Simulation summary

δ-Al3Ni2 [P-3m1] / r2SCAN+rVV10 / average DOS within approximately ±0.4 eV of the Fermi level: 0.273 states/eV per atom
Al2Cu [P-3m1] / TPSS (remark: doubtful) / average DOS within approximately ±0.4 eV of the Fermi level: 0.256 states/eV per atom
rhodium aluminide [R-3m] / GGA-PBEsol (remark: doubtful) / average DOS within approximately ±0.4 eV of the Fermi level: 0.300 states/eV per atom
OZr3 [R-3c], N_O defect, on 1 of 8 sublattice sites / GGA-PBE / average DOS within approximately ±0.4 eV of the Fermi level: 0.632 states/eV per atom